Computed values

Calculations on RbMn₂F₆ [Imma] with r2SCAN+U yield a mean atomic volume of 16.2 Å³ per atom.
With r2SCAN meta-GGA, we obtain for TaSeBr [P-1] a mean atomic volume of 25.4 Å³ per atom.